First-principles data

At the r²SCAN+D4 level, GeBr2Cl (No. 12) shows a density of 3.27 g/cm³ and an energy above competing phases of 4 meV/atom.

According to r²SCAN, NiAs-type MgTe (No. 194) has a density of 4.79 g/cm³ and a cohesive energy of 2.99 eV/atom. In experiments on MgTe (phase not stated), the cohesive energy is 2.86 eV per atom (heats of formation). In experiments on MgTe (wurtzite, P63mc), the density is 3.85 g/cm³.

According to r²SCAN, Sc8Ni2Ru3Rh3 (No. 221) has a density of 6.97 g/cm³, an energy above competing phases of -2 meV/atom, a cohesive energy of 5.57 eV/atom and a states at Fermi level of 0.35 per eV per atom.

At the r²SCAN+U level, NiNbO4 (No. 13) shows a density of 5.76 g/cm³.

According to r²SCAN, Tl2OsBr6 (No. 87) has a density of 6.46 g/cm³, an energy above competing phases of -55 meV/atom and a cohesive energy of 2.88 eV/atom.

At the r²SCAN+rVV10 level, hexagonal FeInO3 (P63/mmc) shows a density of 6.24 g/cm³, an energy above competing phases of 16 meV/atom and a cohesive energy of 5.03 eV/atom.

At the PBE level, PbCuF7 (No. 74) shows a density of 4.32 g/cm³, an energy above competing phases of 1 meV/atom and a cohesive energy of 3.22 eV/atom.

At the r²SCAN level, MnCr2O4 (Fd-3m) shows a density of 4.97 g/cm³, an energy above competing phases of -45 meV/atom and a cohesive energy of 5.43 eV/atom. Experimentally, it has a density of 4.9 g/cm³ (spinel, X-ray density).

According to r²SCAN+rVV10, Na2In2GeS6 (Fdd2) has a density of 3.27 g/cm³, an energy above competing phases of 27 meV/atom and a cohesive energy of 3.63 eV/atom. In experiments on Na2In2GeS6 (monoclinic, Cc), the density is 3.255 g/cm³ (from X-ray cell).

At the PBE level, BaMnO2 (No. 152) shows a density of 5.48 g/cm³, an energy above competing phases of 35 meV/atom and a cohesive energy of 5.06 eV/atom.

At the r²SCAN+rVV10 level, AgTaCl7 (No. 2) shows a density of 3.78 g/cm³, an energy above competing phases of 32 meV/atom and a cohesive energy of 3.56 eV/atom.

According to r²SCAN, Mg3CoNi2 (No. 227) has a density of 4.59 g/cm³, an energy above competing phases of 30 meV/atom, a cohesive energy of 3.27 eV/atom and a states at Fermi level of 0.53 per eV per atom.

At the PBE level, LiY2F7 (No. 127) shows a density of 3.18 g/cm³, an energy above competing phases of 38 meV/atom and a cohesive energy of 5.67 eV/atom.

At the r²SCAN level, K3SrTlSn3 (No. 2) shows a density of 4.21 g/cm³, an energy above competing phases of 43 meV/atom and a cohesive energy of 2.42 eV/atom.

At the r²SCAN level, MgAl2SiP4 (No. 36) shows a density of 2.30 g/cm³, an energy above competing phases of 40 meV/atom and a cohesive energy of 3.98 eV/atom.

At the PBE level, Ce2Pd6Zn11 (No. 166) shows a density of 8.61 g/cm³, an energy above competing phases of 31 meV/atom, a cohesive energy of 2.74 eV/atom and a states at Fermi level of 0.91 per eV per atom.